Computed values

r2SCAN on HSE06 geometries run on wurtzite AlN in P63mc, Ca on Al's site next to O on N's site, charge +1, spin 1/2, about C1 symmetry, nucleus: Al with 4 N at 1.85 to 1.90 Å, 1.9 Å from the atom with the most spin finished: quadrupole coupling eQVzz/h of ²⁷Al = 5.45 MHz, net spin on the atom (in its Voronoi cell) = -0.006 electrons
HSE06 run on alpha-Al₂O₃ in R-3c, no. 167, substitutional germanium on the aluminum site paired with substitutional carbon on the oxygen site, charge +1, spin 1, about C1 symmetry, nucleus: Al with 5 O at 1.82 to 2.04 Å and 1 C at 2.11 Å, 2.11 Å from the atom with the most spin finished: quadrupole coupling eQVzz/h of ²⁷Al = -4.06 MHz, field-gradient asymmetry η = 0.88, net spin on the atom (in its Voronoi cell) = 0.039 electrons, net s spin on the atom (in its PAW sphere) = 0.004 electrons, net p spin on the atom (in its PAW sphere) = 0.012 electrons, net d spin on the atom (in its PAW sphere) = 0.009 electrons